DFT results

With transition-state theory on RPBE, we obtain for a single Ru adatom on Co(0001) with 0.25 ML Sn substituted into the top layer (remark: not checked against measurements; the added element's arrangement is assumed; the prefactor is assumed, and may be tenfold off) a rate per path of the adatom exchange mechanism with a surface-layer atom at 25 °C of 4.6e-10 s⁻¹, a rate per path of the adatom exchange mechanism with a surface-layer atom at 100 °C of 1e-05 s⁻¹, a rate per path of the adatom exchange mechanism with a surface-layer atom at 250 °C of 0.92 s⁻¹ and a rate per path of the adatom exchange mechanism with a surface-layer atom at 400 °C of 520 s⁻¹. Calculations on an isolated Ir adatom on Cu(110) under 1.5% biaxial tensile strain with transition-state theory on r²SCAN+rVV10 (remark: not checked against measurements; the adatom is metastable, as it's lower once it enters or rearranges the surface; the prefactor is assumed, and may be tenfold off) yield a rate per path of the adatom exchange mechanism with a surface-layer atom at 25 °C of 1e+07 s⁻¹, a rate per path of the adatom exchange mechanism with a surface-layer atom at 100 °C of 1.2e+08 s⁻¹, a rate per path of the adatom exchange mechanism with a surface-layer atom at 250 °C of 1.9e+09 s⁻¹ and a rate per path of the adatom exchange mechanism with a surface-layer atom at 400 °C of 9e+09 s⁻¹. Calculations on a single Ru atom adsorbed on W(211) with transition-state theory on r²SCAN+rVV10 with PBEsol's prefactor (remark: this method missed its lab check on barriers; the program warned about an electronic state; the slab's magnetism may be an artefact; the prefactor is assumed, and may be tenfold off) yield a rate per path of the adatom exchange mechanism with a surface-layer atom at 25 °C of 1.8e-21 s⁻¹, a rate per path of the adatom exchange mechanism with a surface-layer atom at 100 °C of 8.5e-15 s⁻¹, a rate per path of the adatom exchange mechanism with a surface-layer atom at 250 °C of 3.4e-07 s⁻¹ and a rate per path of the adatom exchange mechanism with a surface-layer atom at 400 °C of 0.0055 s⁻¹. With transition-state theory on PBEsol, we obtain for the W monomer on a monolayer of Pt strained pseudomorphically to Ru(0001) (remark: not checked against measurements; the added element's arrangement is assumed; the prefactor is assumed, and may be tenfold off) a rate per path of the adatom exchange mechanism with a surface-layer atom at 25 °C of 5.8e-09 s⁻¹, a rate per path of the adatom exchange mechanism with a surface-layer atom at 100 °C of 0.00012 s⁻¹, a rate per path of the adatom exchange mechanism with a surface-layer atom at 250 °C of 11 s⁻¹ and a rate per path of the adatom exchange mechanism with a surface-layer atom at 400 °C of 6800 s⁻¹. With transition-state theory on PBEsol with r²SCAN+rVV10's prefactor, we obtain for a single Co adatom on Ta(110) with 0.25 ML Al substituted into the top layer (remark: not checked against measurements; the added element's arrangement is assumed; the prefactor is assumed, and may be tenfold off) a rate per path of the adatom exchange mechanism with a surface-layer atom at 25 °C of 0.022 s⁻¹, a rate per path of the adatom exchange mechanism with a surface-layer atom at 100 °C of 18 s⁻¹, a rate per path of the adatom exchange mechanism with a surface-layer atom at 250 °C of 36000 s⁻¹ and a rate per path of the adatom exchange mechanism with a surface-layer atom at 400 °C of 2.4e+06 s⁻¹. Calculations on an individual Mo ad-atom on Mo(110) whose topmost layer has one in four atoms replaced by Ni with transition-state theory on PBEsol with r²SCAN+rVV10's prefactor (remark: not checked against measurements; the added element's arrangement is assumed; the prefactor is assumed, and may be tenfold off) yield a rate per path of the adatom exchange mechanism with a surface-layer atom at 25 °C of 1.1e-06 s⁻¹, a rate per path of the adatom exchange mechanism with a surface-layer atom at 100 °C of 0.0056 s⁻¹, a rate per path of the adatom exchange mechanism with a surface-layer atom at 250 °C of 93 s⁻¹ and a rate per path of the adatom exchange mechanism with a surface-layer atom at 400 °C of 20000 s⁻¹.